DFT results

crystal; symmetry; functional; remark; formation energy [eV per atom]
ordered Sc0.875Ga0.125N; No. 12; DFT-PBEsol; doubtful: it includes the strain energy of another functional's geometry; -2.10